orthorhombic LiCuIn<sub>2</sub>Te<sub>4</sub> (P222<sub>1</sub>) was studied in hybrid DFT (HSE06), where its calculated band gap equals 1.53 eV.

Within DFT (r2SCAN), hexagonal Sc<sub>2</sub>O<sub>3</sub> (P6<sub>3</sub>cm) is found to have a magnetic moment per atom of 0.00 Bohr magnetons per atom.

Within DFT (r2SCAN), orthorhombic Pd<sub>3</sub>B<sub>2</sub> (Pbcn) is found to have an E<sub>f</sub> of -0.10 eV per atom.

tetragonal KTcAs (P4/nmm) was studied in r²SCAN+rVV10 (remark: the magnetic order is undecided), where its magnetic moment per atom equals 0.00 Bohr magnetons per atom.

Within r²SCAN+rVV10, Cu2SnO5 (C2/c) is found to have a maximum local moment m<sub>max</sub> of 0.91 μB, a J<sub>s</sub> of 0.00 T and a ferromagnetic stabilization energy relative to the lowest competing magnetic order of -82 meV per magnetic atom.

monoclinic SrZnO (C2/m) was studied in DFT (r2SCAN), where its E<sub>f</sub> equals -1.95 eV per atom.

Within DFT (r2SCAN), tetragonal SrNiC (I4/mmm) is found to have a magnetic moment per atom of 0.00 Bohr magnetons per atom.

Within DFT (r2SCAN), orthorhombic HfPt<sub>4</sub>Al (Amm2) is found to have a magnetic moment per atom of 0.00 Bohr magnetons per atom.

monoclinic BiNbO<sub>4</sub> (Cc) was studied in DFT (r2SCAN), where its bulk elastic modulus equals 37 GPa.

cubic P<sub>4</sub>O<sub>10</sub> (I-43m) was studied in DFT (r2SCAN), where its E<sub>f</sub> equals -2.08 eV per atom. Experiment gives P4O10 (hexagonal, R3c) a formation enthalpy of -2984 kJ/mol, or -2.2091 eV/atom (298.15 K, relative to white P).

Within DFT (r2SCAN), tetragonal KFeB<sub>3</sub>As (I4/mmm) is found to have a D<sub>calc</sub> of 4.01 g/cm³, an energy relative to the most stable decomposition products of 153 meV per atom, a cohesive energy per atom of 4.67 eV per atom and a DOS(E<sub>F</sub>) of 0.05 per eV per atom.

MnO (P63/mmc) was studied in r²SCAN+U, where its maximum altermagnetic splitting ΔE<sub>max</sub> equals 0.17 eV, its mean altermagnetic spin-splitting energy ⟨ΔE⟩ equals 0.021 eV and its energy by which the lowest altermagnetic ordering is favored over its best non-AM competitor equals 0.2 meV per magnetic atom.